Calculated properties

CdGaAlS4 (I-4) (gap: G0W0, wavelength: 589, thickness: 500) was studied in r2SCAN with independent particles and G0W0's gap, at long wavelengths, where its long-wave refractive index by independent particles equals 2.17 and its long-wave birefringence by independent particles equals 0.011.